Simulation summary

trirutile-type Al2TeO6
functional: GW (G₀W₀@r²SCAN)
computed lowest direct bandgap: 5.30 eV
quasiparticle renormalization factor Z at the VBM: 0.80
renormalisation factor Z at the conduction-band minimum: 0.84
computed band gap in the presence of spin-orbit coupling: 5.31 eV
computed smallest direct gap including spin–orbit coupling (SOC): 5.31 eV

CoLa2CaO6 [P-1]
functional: r²SCAN+U
per-atom electron population of the occupied O(2p) states: 4.9
mean energy of the filled oxygen 2p states measured from the valence band edge: -1.87 eV

MoW3Te2Se4S2 [P3m1]
functional: r²SCAN+rVV10
per-atom electron population of the occupied Te(5p) states: 4.1
centre of gravity of the occupied Te 5p states with respect to the Fermi energy: -3.47 eV
per-atom electron population of the occupied Se(4p) states: 4.2
centre of gravity of the occupied Se 4p states with respect to the Fermi energy: -3.97 eV
per-atom electron population of the occupied S(3p) states: 4.3
centre of gravity of the occupied S 3p states with respect to the Fermi energy: -4.38 eV

GaLiK2Sb2 [Ibam]
functional: r²SCAN+rVV10
minimum Ga–Sb interatomic distance: 2.74 Å
minimum Li–Sb interatomic distance: 2.91 Å
minimum K–Sb interatomic distance: 3.46 Å

ZrSc2 [C2/m]
functional: r2SCAN meta-GGA
PDOS(EF) of scandium 3d orbitals per eV per atom of Sc: 0.85
PDOS(EF) of zirconium 4d orbitals per eV per atom of Zr: 0.80

Ir2Ba3O7 [I4/mmm]
functional: r2SCAN meta-GGA
magnetic moment per atom: 0.0 Bohr magnetons per atom

MgZn3Al3 [P63/m]
functional: r2SCAN meta-GGA
average QTAIM charge of Mg: 1.57 e
average QTAIM charge of Zn: -0.82 e
average QTAIM charge of Al: 0.30 e

Sc6CSe3 [P21/c]
functional: r2SCAN meta-GGA
plasma energy: 1.55 eV
root-mean-square Fermi velocity: 1.68 ×10⁵ m/s
λ × ρ0: 36.6 ×10⁻¹⁶ Ω m²
smallest intraband plasma frequency: 1.45 eV
plasma frequency along the direction where it is highest: 1.72 eV
resistivity–mean free path product along the best axis: 29.5 ×10⁻¹⁶ Ω m²

WO5P [C2/c]
functional: HSE06 hybrid DFT
computed electronic band gap: 1.0 eV

monoclinic Cr3Se4 [C2/m]
functional: r2SCAN meta-GGA
remark: metallic, and in good metals electrons carry most of the heat
carrier thermal conductivity LσT at room temperature calculated with PBEsol: 12 W m-1 K-1
Pugh's ratio B/G: 1.93
speed of sound (longitudinal): 4.60 km/s
shear-wave speed cs: 2.55 km/s
mean sound velocity vm: 2.84 km/s
Debye characteristic temperature: 311 K
theoretical minimum κL: 0.73 W m-1 K-1

Ga3Ca4Ge [Pmm2]
functional: r2SCAN meta-GGA
B0: 43 GPa

Li2PoO3 [Cmme]
functional: r²SCAN+rVV10
Bader volume averaged over Li sites: 3.0 Å^3
Bader volume averaged over Po sites: 23.2 Å^3
Bader volume averaged over O sites: 17.4 Å^3